Simulation summary

Compound	Space group	Case	Functional	Remark	Result
tetragonal Zn2GeSiN4	I-4	(001) in-plane biaxial strain of -1%	DD-RSH-CAM	-	calculated energy band gap 4.66 eV
tetragonal LaAg2Al2	I4/mmm	(110) in-plane biaxial strain of +1.5%	hybrid DFT (HSE06)	-	lowest ω_opt(Γ) (< 0 if imaginary) 58.62 cm-1
orthorhombic Ca2PdNiZn	Imm2	at a pressure of 10 GPa	PET-MAD-S 1.6 (machine-learned potential)	-	lowest ω_opt(Γ) (< 0 if imaginary) 113.7 cm-1
orthorhombic MoGe	Cmcm	-	DFT (PBEsol)	-	ρ(300 K) 26.5 micro-ohm cm
Sr2RuBO6	Fm-3m	-	DFT (r2SCAN)	not the ground state	crystallographic density D_x 6.133 g/cc; ⟨d_NN⟩ 1.957 angstrom; lattice parameter along the a axis 7.459 angstrom; B-site bond length averaged over the 6 nearest neighbours 1.760 angstrom
AuGaTe2	I-42d	-	DFT (r2SCAN)	-	crystallographic density D_x 7.203 g/cc; ⟨d_NN⟩ 2.676 angstrom; lattice parameter along the a axis 6.261 angstrom; lattice parameter c 12.28 angstrom; Au-site bond length averaged over the 4 nearest neighbours 2.730 angstrom
Ca3AlGa2Si2TaO14	C2	-	DFT-LDA	-	m_e* 0.74 mₑ
tetragonal TaOsRh2	P4/mmm	-	DFT (PBEsol)	doubtful: differences from other cells or methods may come from unequal k-meshes, smearings or other settings	elastic constant C44 222.1 GPa
CaYAgIn	F-43m	-	PET-MAD-S 1.6 (machine-learned potential)	without LO-TO splitting	highest-frequency Γ mode without LO–TO splitting 188 cm-1
orthorhombic Mg2CdZnO4	Amm2	-	r²SCANh+SOC	-	calculated energy band gap 2.64 eV
tetragonal LaRuZnB2	I-4m2	-	DFT (r2SCAN)	-	E_f -0.21 eV per atom
rhombohedral LaFe2Si	R-3m	-	hybrid DFT (HSE06)	doubtful	Voigt–Reuss–Hill shear modulus 26.24 GPa; VRH-averaged elastic modulus E 70.43 GPa; elastic constant C11 172.4 GPa; elastic constant C12 54.12 GPa; elastic constant C13 34.17 GPa; elastic constant C33 104.4 GPa
trigonal Ge3S4Te2	P3m1	-	DFT-LDA	-	lowest ω_opt(Γ) (< 0 if imaginary) 16.52 cm-1
tetragonal ScSbO4	I41/a	-	hybrid DFT (HSE06)	-	crystallographic density D_x 5.750 g/cc; ⟨d_NN⟩ 1.938 angstrom; lattice parameter along the a axis 5.001 angstrom; lattice parameter c 10.65 angstrom; Sc-site bond length averaged over the 8 nearest neighbours 2.232 angstrom
rhombohedral AlB3N3Sb	R3m	in the AlB3N3As lattice	AM05	-	electronic density of states near the Fermi level (within about 0.2 eV) 0.135 states/eV per atom
orthorhombic CdGePAs	I212121	-	DFT-LDA	-	mean atomic volume 23.2 Å³/atom
tetragonal Cu2AlBSe4	I-4	-	AM05	-	mean atomic volume 19.6 Å³/atom
orthorhombic V9Ti2Re	Cmmm	(010) in-plane biaxial strain of +1%	HSE03	-	mean atomic volume 13.9 Å³/atom
tetragonal Fe2CrCSn	P4/mmm	-	DFT (r2SCAN)	without LO-TO splitting	highest-frequency Γ mode without LO–TO splitting 583 cm-1
Ti7NbC4	R3m	-	DFT (PBEsol)	-	E_f -0.70 eV per atom
monoclinic CaGeBr4	C2/m	-	DFT-LDA	doubtful: it includes the strain energy of another functional's geometry	E_f -1.60 eV per atom
orthorhombic Y2ScRh3Ni3In3	Imm2	(010) in-plane biaxial strain of +1%	DFT (r2SCAN)	-	electronic density of states near the Fermi level (within about 0.4 eV) 0.646 states/eV per atom; E_strain 2.013 meV atom⁻¹; mean biaxial stress (tension positive) 1.824 GPa
orthorhombic Al2STe2	Imm2	-	SCAN	-	mean atomic volume 29.3 Å³/atom
monoclinic In2B2AsP3	Pm	-	r²SCAN+SOC	doubtful: the gap is so narrow that the bands may be inverted	m_h* (harmonic average over directions) 0.316 mₑ
tetragonal CaPdRhGe2	I-4m2	-	DFT (PBEsol)	-	ρ(300 K) 24.7 micro-ohm cm
tetragonal BaPdInSi2	I4mm	-	rev-vdW-DF2	-	electronic density of states near the Fermi level (within about 0.2 eV) 0.347 states/eV per atom
MnBeZn2O4	I-42m	on the lattice of MgBeZn2O4	hybrid DFT (HSE06)	-	maximum local spin moment 4.220 Bohr magnetons
rhombohedral TlPbTeBr	R3m	in the TlPbTeCl lattice	rSCAN	-	calculated smallest direct gap 1.083 eV
monoclinic InGaAsSb	Cc	-	LAK	doubtful: it includes the strain energy of another functional's geometry	E_f -0.35 eV per atom
monoclinic BaSr5SSe3Te2	Cm	-	hybrid DFT (HSE06)	-	calculated smallest direct gap 2.736 eV
tetragonal PtAu2Zn	I-4m2	-	WC	doubtful: it includes the strain energy of another functional's geometry	E_f -0.19 eV per atom
tetragonal LiCuGa2Se4	I-4	uniaxial strain ε = -0.75% along [110]	DFT (r2SCAN)	-	lattice parameter c 11.10 angstrom; crystallographic density D_x 4.883 g/cc; ⟨d_NN⟩ 2.429 angstrom; smallest first-neighbour distance of gallium 2.418 angstrom; maximum distance from Ga to its first-shell neighbors 2.428 angstrom; mean transverse strain ε_trans 0.210 %